DFT results

La1 Mg1 Sn2 [P4/mmm] by HSE06 (remark: doubtful) => average Fermi velocity 6.117 10⁵ m/s
Ti3Mo5 [Amm2] by HSE06 => D(E) averaged from about 0.2 eV below to about 0.2 eV above EF 0.882 states/eV per atom
Ag2 Ca1 Ga3 [P6/mmm], on the lattice of CaCu2Ga3 by BEEF-vdW => D(E) averaged from about 0.2 eV below to about 0.2 eV above EF 0.260 states/eV per atom
Cd1 Ga1 S1 Sb1 [R3m], -2.4% biaxial strain in the (11-20) plane by PBEsol => elastic strain energy 11.77 meV/atom, average of the two in-plane principal stresses (tension taken as positive) -2.618 GPa
Al1 Rh7 [Fm-3m] by PET-MAD-S 1.6 (machine-learned potential) => polycrystalline P-wave velocity 6.042 km/s, transverse elastic wave velocity in the polycrystal 3.434 km/s, Debye temperature from elastic constants 475.9 K
C1 N1 Nb2 Ta2 [P-3m1], on the lattice of Ta2Mo2CN by PBEsol => product of resistivity and electron mean free path along the c direction 10.88 10⁻¹⁶ Ω m²
Br5 Ge4 I3 [Cm] by r2SCAN+rVV10 => maximum phonon frequency at Γ (simulation cell) 198.0 1/cm, ΔE_mix vs. P-3m1 GeI2 and P-3m1 GeBr2 3.874 meV/atom
HfZrTaN3 [C2/c] by PBEsol => D(E) averaged from about 0.4 eV below to about 0.4 eV above EF 0.350 states/eV per atom, maximum phonon frequency at Γ (simulation cell) 583.0 1/cm
Ga2 La1 Mn2 [I4/mmm] by HSE06 (remark: not the ground state) => C13 48.27 GPa, C33 100.5 GPa, C44 54.80 GPa, largest on-site spin moment 4.407 μ_B, νH 0.224, polycrystalline P-wave velocity 4.601 km/s
F1 S1 Y1 [Pnma], -3% biaxial strain in the (001) plane by r2SCAN => minimum optical phonon frequency ω_min at the Γ point (imaginary modes negative) 41.59 1/cm, direction-averaged optical dielectric constant 4.261, polarization-averaged long-wavelength refractive index 2.064
As4 Pb2 Si1 Sn1 [I-4] by PET-OMAD-S (machine-learned potential) => formation energy per atom 0.09 eV atom⁻¹
Au1 La1 Y4 [P4/mmm] by r2SCAN => formation energy per atom -0.27 eV atom⁻¹